Simulation summary

According to r2SCAN-D4//ωB97X-D3(BJ), the electron-attachment-induced fragmentation of vapor-phase CF3SH into CF3S⁻ and neutral H (parent molecule: trifluoromethanethiol) (remark: not checked against measurements) has a 0 K thermochemical threshold energy of 0.51 eV.
According to r2SCAN+rVV10, the 180° DW on (10-10) in wurtzite-type Al0.833Zn0.083Ti0.083N (IDB* zigzag wall, one random alloy configuration, 216-site supercell) has a unit-cell parameter a in the single-domain state of 3.136 Å and a c-axis lattice constant of the single-domain state of 4.990 Å.
At the r²SCAN level, N on O's site next to a vacancy of O in α-Al2O3 [R-3c] (charge +3) (remark: such values missed their lab check) shows an initial-state O 1s core-level binding energy shift relative to the pristine crystal for an atom 2.0 Å from the defect center of 2.67 eV, an initial-state O 1s core-level binding-energy shift relative to the perfect crystal, averaged over 2 atoms 2.5 Å from the defect center of 1.62 eV, an initial-state O 1s core-level binding energy shift relative to the pristine crystal for an atom 2.7 Å from the defect center of 1.41 eV, an initial-state O 1s core-level binding-energy shift relative to the perfect crystal, averaged over 2 atoms 3.0 Å from the defect center of 1.54 eV and an initial-state O 1s core-level binding-energy shift relative to the perfect crystal, averaged over 4 atoms 3.5 Å from the defect center of 1.34 eV.
According to PBE0-D3(BJ)//ωB97X-D3(BJ), gaseous Ni(acac)2 (name: bis(acetylacetonato)nickel) (remark: not checked against measurements; the double hybrid and the other functionals disagree; a ground state's spin is unsure) has a vertical electron affinity (VEA) of 0.50 eV and an electron affinity (adiabatic) of 0.91 eV.
At the r2SCAN molecular dynamics level, one impact of a neutral 25 eV H atom on fluorinated monoclinic HfO2(-111) surface with 18.3 F atoms per nm² (incident along the normal, aimed at a point 0.1 Å from the highest Hf atom, on a line that passes 0.54 Å from F 1.8 Å above the top and 0.10 Å from Hf at the top, slab at 0 K, depths below the host's highest atom, negative above it) (remark: one trajectory, not a mean) shows a projectile's kinetic energy 0.1 fs into the simulation of 25.01 eV, a projectile's kinetic energy 1 fs into the simulation of 24.97 eV, a projectile's kinetic energy 2 fs into the simulation of 24.62 eV, a projectile's kinetic energy 2.9 fs into the simulation of 23.61 eV, a projectile's kinetic energy 3.9 fs into the simulation of 17.56 eV and a projectile's kinetic energy 4.9 fs into the simulation of 21.86 eV.
At the PW6B95-D3(BJ)//ωB97X-D3(BJ) level, the gas-phase reaction MoOF4 + Si(OCH3)(OSiH3)3 → MoO(CH3O)F3 + SiF(OSiH3)3 (second reactant: a molecular model of a methoxy group; surface modeled: silica) (remark: not checked against measurements) shows a singlet TS enthalpy relative to isolated reactants (T = 298 K) of -10.2 kJ/mol.
According to PBE0-D3(BJ)//ωB97X-D3(BJ), the gas-phase dissociation CuCp(OH2) → CuCp + H2O (remark: not checked against measurements) has a bond dissociation energy at 0 K of 0.85 eV.
According to transition-state theory on optB88-vdW//r2SCAN+rVV10, the reaction O-H* + Ru(tmm)(CO)3 → O-Ru(CO)3(tmm·H)* (Ru(tmm)(CO)3 = tricarbonyl(trimethylenemethane)ruthenium) on amorphous InGaZnO4 film surface with an areal OH density of 6.9/nm² (supercell area 1.16 nm², p_gas = 10 Pa) (remark: r2SCAN+rVV10 missed its lab check on sticking probabilities; a lower path may exist; one patch of a glass that a learned potential made; the saddle may be that of another motion; the slab has a lower form) has an Arrhenius activation energy of the reaction from the adsorbed state at 250 °C of 1.07 eV, a common logarithm of the forward reaction rate coefficient (per second, from the adsorbed state) at 250 °C of 2.1, a log10 k_r (reverse reaction, k_r in s⁻¹) at 250 °C of 3.4 and a log10 of the site-normalised forward rate (s⁻¹) at 250 °C, reverse step neglected of -2.8.
At the DD-PBE0 on r2SCAN geometries level, an added Sn atom in a-SiN:H (H content 20 at.%) (ground-state site in each structural model, averaged over models) (remark: not checked against measurements; the glass is a bond-switching model; the guest binds to a flaw of the glass in some cells) shows a (4+/2+) level relative to the valence band maximum of 0.80 eV and a (2+/0) level relative to the valence band maximum of 2.71 eV.
According to r2SCAN on r2SCAN+rVV10 geometries, a C atom (bonded to 3 H and C; one of 3 alike) of intact adsorbed tBuOH on (0001) face of ruthenium with 25% of its hcp hollows filled by oxygen in a 2×2 superstructure (adsorption density 0.99 nm⁻²) has a ground-state QTAIM charge of C of -0.01 e and a highest minus lowest initial-state C 1s core-level shift (CLS) among like atoms of 0.20 eV.
According to HSE, a Fe atom occupying a Si lattice site in beta-Si3N4 (charge 0, spin 2, about Cs symmetry, nucleus: Fe with 4 N at 1.81 to 1.86 Å, part of the defect and with the most spin) (remark: transition-metal guests' couplings missed their lab check; the ground state is unsure; the orbital term is left out, and may be large) has an isotropic component of the ⁵⁷Fe A tensor of -14.0 MHz and an anisotropic ⁵⁷Fe hyperfine coupling constant b (A∥ = a + 2b) of -3.58 MHz.
At the PBEsol ΔSCF on HSE06 geometries level, a Si atom (bonded to 3 O at 1.62 Å and 1 Si at 2.41 Å; 1.3 Å from the defect's centre; 3.1 Å into the amorphous SiO2 from the interface) at an O vacancy (charge 0; 2.1 Å into the amorphous SiO2 from the interface) in a stack of (100)-oriented orthorhombic Hf0.5Zr0.5O2 on amorphous SiO2 (remark: atoms' shifts narrowly missed their lab check; one small model of the interface; the alloy is an ordered stand-in; the frozen core made Si's shifts 12% too large in test molecules) shows a ΔBE(Si 2p) vs. the interior mean of defect-free amorphous SiO2 of -0.45 eV, an initial-state Si 2p CLS vs. the mean line of the defect-free a-SiO2 interior of 0.16 eV and a core-hole relaxation contribution to the Si 2p chemical shift vs. the defect-free a-SiO2 interior average of -0.61 eV.
According to GGA-PBEsol, rutile TiO2 with 1 Ga for Ti and 1 Ta for Ti in 8 formula units (lowest arrangement found, stress-free, space group Cm, the ideal rutile cell's axes a ≤ b, single domain at 0 K and fixed strain) (remark: the same calculation in r2SCAN+rVV10 missed its lab check; the cell is polar, so this may be a frozen ferroelectric's response; undoped rutile TiO2 comes out much too soft) has an average total (electronic + ionic) dielectric constant of 155, a static k-value in the a direction of 171, a static dielectric constant along b of 171 and a zero-frequency relative permittivity for E ∥ c of 122.
At the PBE0-D3(BJ)//ωB97X-D3(BJ) level, electron-attachment-induced NH2 loss from gas-phase GeF3(NH2) giving GeF3⁻ (remark: not checked against measurements) shows a 0 K thermochemical threshold energy of 0.07 eV.
At the r2SCAN+rVV10 on rescaled PBEsol geometries level, decohesion at a (0001) layer of aluminum atoms substituting for cobalt in Co [P63/mmc, no. 194] (4.78 Al atoms/nm² (1 per 4 primitive surface cells), charge-neutral supercell, cleaved between atomic layers 1.98 Å apart) (remark: not checked against measurements) shows an energy per unit cross-sectional area to cleave into two relaxed surfaces of 4.57 J/m2.
According to r2SCAN+rVV10, the band of the antisymmetric N-C stretch of CH3 bonded to N (mixed with the rock of CH3 bonded to N; bend of OH bonded to Si; the lower in wavenumber of 2 such; one mode per cell) at the reacting site after the step O-H* + HfCp(NMe2)3 → O-Hf(C5H5)(NMe2)2* + HNMe2 on α-cristobalite SiO2(101) with 4.9 single silanols per nm² (1.6 nm² cell) (remark: the product may have lower forms) has an avg. bond length (stretching bonds) of 1.462 Å, a Cartesian interatomic force constant along the bond of 19.1 eV/Å² and a weight of the assigned motion in the band of 33 %.
At the rev-vdW-DF2 level, the reaction CH2NH2* → CH2* + NH2* on Si-terminated NiSi2(111) (remark: this method missed its lab check) shows an activation barrier relative to the adsorbed reactant of 0.96 eV.
According to ωB97M-V//ωB97X-D3(BJ), the gas-phase dissociative electron attachment e⁻ + TaCl4(dmae) → TaCl3(dmae) + Cl⁻ (dmae: 2-dimethylaminoethoxo) (remark: not checked against measurements) has a 0 K thermochemical threshold energy of 0.22 eV.
At the HSE level, an N(Ga)2(Al) dangling-bond defect near the interfaces of Si3N4 with the polar faces of Al0.25Ga0.75N (0.9 Å into the Al0.25Ga0.75N from interface 2, the N face, (000-1), of Al0.25Ga0.75N against Si3N4, total charge 0, reaction: N• + H2 → N-H + H) (remark: one path at one site in one model; the released atom ends up bonded, not free; an end point may not be fully relaxed; the path dips below its end; not checked against measurements) shows a final-state energy on the reaction path, measured from the unreacted neutral dangling bond and isolated H2 of -0.49 eV.
According to PBE0-D3(BJ), gaseous [Ti(nPr)4]2 has a central-atom-to-ligand Ti-C distance of 2.075 Å, an IAO net atomic charge on the central titanium atom of 1.39 e, a net Bader charge on the Ti center of 1.92 e and a M–M distance, where M is the central atom of 5.076 Å.
According to unimolecular rate theory on ωB97M(2)//PBE0-D3(BJ), gaseous W((CH3)3CN)2(N(CH3)2)2 (10 Pa in 100 Pa N2) (remark: the same calculation in ωB97M-V missed its lab check on main-group rates) has a decadic logarithm of the maximum total rate coefficient for single-step unimolecular decomposition in s⁻¹ at 100 °C of -16.7, a decadic logarithm of the maximum total rate coefficient for single-step unimolecular decomposition in s⁻¹ at 200 °C of -10.2, a decadic logarithm of the maximum total rate coefficient for single-step unimolecular decomposition in s⁻¹ at 300 °C of -5.3, a decadic logarithm of the maximum total rate coefficient for single-step unimolecular decomposition in s⁻¹ at 400 °C of -1.8 and a lower bound on the temperature at which the total one-step unimolecular decomposition rate reaches 0.01 s⁻¹ of 395 °C.
At the GGA-PBEsol level, a single Cu adatom on the Zr(0001) surface shows a closest Zr separation at the diffusion saddle point (lowest-barrier hop) of 2.59 Å, a height above the topmost atom of the clean surface at the saddle point of the lowest-barrier hop of 1.84 Å and an abs(m_s) of the adatom from Hirshfeld partitioning, saddle point of the lowest-barrier hop of 0.00 μB.
According to r2SCAN+rVV10, polar orthorhombic Hf0.5Zr0.5O2 (space group Pca2_1) with 12.5% of the cations replaced by Al and 12.5% by Ta (zero stress, single Hf12Zr12Al4Ta4O64 SQS, homogeneous polarization switching via the tetragonal phase) (remark: not checked against measurements; the tetragonal structure is distorted; the reversed state isn't stable) has a ΔE‡ to reach the t phase of 28.8 meV per formula unit.
According to GGA-PBEsol, the band of the Ge-Si stretch of Si bonded to three C and Ge (mixed with the motion of the slab's own bonds; one mode per cell) at the reacting site after the step Ge-H* + SiMe3(NMe2) → Ge-SiMe3* + HNMe2 on Ge(100)-(2×1), with one H on each dimer atom (1.3 nm² cell) (remark: the product may have lower forms) has a harmonic wavenumber of 328 cm^-1.